Calculated properties

Formula & Symmetry & Theory & Remark & Energy difference ΔE with respect to the P$\bar{3}$1c ordered configuration [meV/atom] \\
\hline
LiBaGaF$_{6}$ & #149 & PBE+D3(BJ) & doubtful: it includes the strain energy of another functional's geometry & -0.019 \\